Calculated properties

Ge5S3Se2 (R-3m, rhombohedral)
functional: WC
formation energy: -0.37 eV per atom

Li3Lu2ScSe6 (lithium lutetium scandium selenide) (P-31m, trigonal)
functional: PBEsol
formation energy: -1.63 eV per atom

Pb2AsI (R-3m, rhombohedral)
functional: PET-OMAD-S (machine-learned potential)
formation energy: -0.33 eV per atom

CaY2O4 (calcium yttrium oxide) (Fd-3m, cubic)
functional: PBEsol
formation energy: -3.43 eV per atom

Sc2Pd4ZnGa (P4/mmm)
functional: WC
remark: doubtful: it includes the strain energy of another functional's geometry
formation energy: -0.84 eV per atom

Nb-Ni-Ga compound Nb6NiGa (Pm-3, cubic)
functional: PET-OMat-S (machine-learned potential)
formation energy: -0.13 eV per atom

SeO2 (Ima2, orthorhombic)
functional: PBEsol
remark: doubtful
formation energy: -0.70 eV per atom
expt.: SeO2 (P42/mbc): formation enthalpy -225.35 kJ/mol, or -0.77853 eV/atom (298 K)

CuLa2N2 (copper lanthanum nitride) (I4/mmm, tetragonal)
functional: HSE06
remark: doubtful: it includes the strain energy of another functional's geometry
formation energy: -1.04 eV per atom

Hf-Ti-Ir compound HfTi2Ir9 (P-3m1, trigonal)
functional: vdW-DF-C09
formation energy: -0.77 eV per atom

Ba2ScLiO4 (P4/mmm)
functional: PBEsol
formation energy: -2.79 eV per atom

SrIrNiB2 (strontium iridium nickel boride) (I-4m2, tetragonal)
functional: AM05
remark: doubtful: it includes the strain energy of another functional's geometry
formation energy: -0.37 eV per atom

Ti-Ir-Cu compound TiIrCu (I4mm, tetragonal)
functional: LDA
remark: doubtful: it includes the strain energy of another functional's geometry
formation energy: -0.46 eV per atom

Li4HF3 (Pm-3m, cubic)
functional: PBEsol+D3(BJ)
remark: doubtful: it includes the strain energy of another functional's geometry
formation energy: -2.40 eV per atom

MgHg4STe4 (Imm2, orthorhombic)
functional: r²SCAN
formation energy: -0.40 eV per atom

In3GaAlN5 (R3m)
functional: PBEsol
formation energy: -0.31 eV per atom

InGaS2Se (Cmc2_1, orthorhombic)
functional: r2SCAN+D3(BJ)
formation energy: -0.83 eV per atom

K2RhO2F (P-3m1, trigonal)
functional: rSCAN
remark: doubtful: it includes the strain energy of another functional's geometry
formation energy: -1.74 eV per atom

Cs2SrMnBr6 (Fm-3m)
functional: HSE06
formation energy: -1.93 eV per atom

Ti2GaSb3 (titanium gallium antimonide) (P-4m2, tetragonal)
functional: PET-OMAD-S (machine-learned potential)
formation energy: -0.44 eV per atom

W2TaVC4 (R-3m)
functional: r²SCAN
formation energy: -0.22 eV per atom

MgAg2SiTe4 (I-42m)
functional: HSE06
formation energy: -0.38 eV per atom

Li2TaBiO6 (lithium tantalum bismuth oxide) (R3, rhombohedral)
functional: MACE-MPA-0 (machine-learned potential)
formation energy: -2.09 eV per atom

Ta-Mo compound Ta2Mo3 (Fmmm, orthorhombic)
functional: r²SCAN
formation energy: -0.06 eV per atom

Na2MnSnBr6 (sodium manganese tin bromide) (R3, rhombohedral)
functional: PET-OMat-S (machine-learned potential)
formation energy: -1.22 eV per atom